Simulation summary

Crystal; Symmetry; Case; Functional; Remark; Result
CaPt2Al9; #191; -; PBEsol; -; density of electronic states g(E) within roughly 0.4 eV on either side of the Fermi level 0.324 states/eV per atom
ScNb2VB4; P1; P1 order with 59% unlike pairs; PBE; -; "density of electronic states g(E) within roughly 0.4 eV on either side of the Fermi level 0.430 states/eV per atom; ΔE relative to the Amm2 configuration -16.25 meV/atom"
Ag5In3Bi4; #25; -; PBEsol; -; density of electronic states g(E) within roughly 0.4 eV on either side of the Fermi level 0.390 states/eV per atom
Hf3NbN4; #2; C2/m order with 42% unlike pairs; PBE; -; density of electronic states g(E) within roughly 0.4 eV on either side of the Fermi level 0.308 states/eV per atom
ZrTaSi4; #12; -; LAK; -; density of electronic states g(E) within roughly 0.4 eV on either side of the Fermi level 0.359 states/eV per atom
ScMn2AlC; #123; spins alternating (100) planes; PBEsol; -; "density of electronic states g(E) within roughly 0.4 eV on either side of the Fermi level 0.996 states/eV per atom; highest spin magnetic moment among all atomic sites 1.192 Bohr magnetons; energy relative to the FM-initialized state 79.16 meV per Mn atom"
Ti3ReS7Te; #156; on the lattice of Mo3ReS7Te; PBEsol; -; density of electronic states g(E) within roughly 0.4 eV on either side of the Fermi level 0.462 states/eV per atom
LiMg6MnO8; #123; +2% biaxial strain in the (100) plane; rev-vdW-DF2; -; "density of electronic states g(E) within roughly 0.4 eV on either side of the Fermi level 0.049 states/eV per atom; highest spin magnetic moment among all atomic sites 3.610 Bohr magnetons"
Fe6Co5Ni; #47; +1.6% uniaxial strain along [010]; PBE; -; "density of electronic states g(E) within roughly 0.4 eV on either side of the Fermi level 0.843 states/eV per atom; spin polarization around the Fermi energy -62.89 %; highest spin magnetic moment among all atomic sites 2.807 Bohr magnetons; E_strain 1.065 meV/atom; longitudinal stress in uniaxial tension (+) or compression (−) 1.676 GPa"
W6ZnSiSe6; P-6; at 6 GPa; revPBE; -; density of electronic states g(E) within roughly 0.4 eV on either side of the Fermi level 0.283 states/eV per atom
Mg10AlAs; #38; -2.4% uniaxial strain along [010]; RPBE; -; density of electronic states g(E) within roughly 0.4 eV on either side of the Fermi level 0.391 states/eV per atom
Co6GeSi5; #25; -2.25% uniaxial strain along [001], other dimensions held; PBEsol; -; "density of electronic states g(E) within roughly 0.4 eV on either side of the Fermi level 0.691 states/eV per atom; spin polarization around the Fermi energy -5.53 %; highest spin magnetic moment among all atomic sites 0.418 Bohr magnetons; E_strain 7.607 meV/atom; longitudinal stress in uniaxial tension (+) or compression (−) -10.08 GPa"
ordered NbAs0.5P0.5; #44; +2% uniaxial strain along [001], other dimensions held; PBE; -; "density of electronic states g(E) within roughly 0.4 eV on either side of the Fermi level 0.307 states/eV per atom; E_strain 4.650 meV/atom; longitudinal stress in uniaxial tension (+) or compression (−) 4.541 GPa"
ordered Ni2Ge0.25Si0.75; #6; -3.6% uniaxial strain along [001], other dimensions held; r²SCAN; -; density of electronic states g(E) within roughly 0.4 eV on either side of the Fermi level 0.388 states/eV per atom
delta-molybdenum mononitride; #186; +1% biaxial strain in the (0001) plane; PBE+rVV10L; doubtful: the average over energy may be far from the value at the Fermi level itself, and can even change the other way; density of electronic states g(E) within roughly 0.4 eV on either side of the Fermi level 0.400 states/eV per atom
Nb4C3N; Pmm2; -; PBE; -; "density of electronic states g(E) within roughly 0.4 eV on either side of the Fermi level 0.659 states/eV per atom; ΔE relative to the Fmm2 configuration -0.345 meV/atom"
Nb3AsP2; #8; +2% biaxial strain in the (010) plane; PBEsol; doubtful: the average over energy may be far from the value at the Fermi level itself, and can even change the other way; density of electronic states g(E) within roughly 0.4 eV on either side of the Fermi level 0.304 states/eV per atom
WVS3Te; Pmn21; -; PBE+D3(BJ); doubtful; density of electronic states g(E) within roughly 0.4 eV on either side of the Fermi level 0.487 states/eV per atom
Nb2Ti6Si7Ge; #47; +0.75% shear strain between [100] and [010]; LDA; -; density of electronic states g(E) within roughly 0.4 eV on either side of the Fermi level 0.615 states/eV per atom
Ta6ZrC7; #71; -; r2SCAN+rVV10; -; density of electronic states g(E) within roughly 0.4 eV on either side of the Fermi level 0.289 states/eV per atom
Fe7Ge4; #187; +0.5% biaxial strain in the (11-20) plane; PBE; -; "density of electronic states g(E) within roughly 0.4 eV on either side of the Fermi level 0.834 states/eV per atom; spin polarization around the Fermi energy -32.41 %; highest spin magnetic moment among all atomic sites 2.385 Bohr magnetons; E_strain 0.515 meV/atom; mean in-plane stress (negative in compression) 1.187 GPa"
Hf3W3Ti2C4; #156; -; SCAN; -; density of electronic states g(E) within roughly 0.4 eV on either side of the Fermi level 0.674 states/eV per atom
RbW2O6; #227; +1.6% biaxial strain in the (001) plane; LDA; doubtful: the average over energy may be far from the value at the Fermi level itself, and can even change the other way; density of electronic states g(E) within roughly 0.4 eV on either side of the Fermi level 0.501 states/eV per atom
AlB3As4; #44; -; LDA; -; density of electronic states g(E) within roughly 0.4 eV on either side of the Fermi level 0.156 states/eV per atom
rubidium-intercalated graphite (RbC8); -; -1.2% uniaxial strain along [010]; revPBE+D3(BJ); doubtful; density of electronic states g(E) within roughly 0.4 eV on either side of the Fermi level 0.183 states/eV per atom
Cr2WMoN4; #156; +2.4% biaxial strain in the (0001) plane; PBEsol; -; density of electronic states g(E) within roughly 0.4 eV on either side of the Fermi level 0.641 states/eV per atom
HfNb2TiO8; Pm; +2.4% uniaxial strain along [100], other dimensions held; PBEsol; -; "density of electronic states g(E) within roughly 0.4 eV on either side of the Fermi level 0.457 states/eV per atom; E_strain 5.676 meV/atom; longitudinal stress in uniaxial tension (+) or compression (−) 6.932 GPa"
TiCo6Ge6; P6/mmm; -; PW91; -; density of electronic states g(E) within roughly 0.4 eV on either side of the Fermi level 0.766 states/eV per atom
La3Pt2; R-3; on the lattice of La3Rh2; LDA; -; density of electronic states g(E) within roughly 0.4 eV on either side of the Fermi level 0.948 states/eV per atom
LiTi8O13; R-3; -; PBE; -; density of electronic states g(E) within roughly 0.4 eV on either side of the Fermi level 0.297 states/eV per atom
PtNi3Si4; #36; +1.6% uniaxial strain along [010]; PBE; -; "density of electronic states g(E) within roughly 0.4 eV on either side of the Fermi level 0.315 states/eV per atom; E_strain 1.769 meV/atom; longitudinal stress in uniaxial tension (+) or compression (−) 2.749 GPa"
Hf2WVO8; #12; -1% biaxial strain in the (001) plane; PBE; -; "density of electronic states g(E) within roughly 0.4 eV on either side of the Fermi level 0.437 states/eV per atom; spin polarization around the Fermi energy 65.60 %; highest spin magnetic moment among all atomic sites 2.082 Bohr magnetons; E_strain 2.084 meV/atom; mean in-plane stress (negative in compression) -2.639 GPa"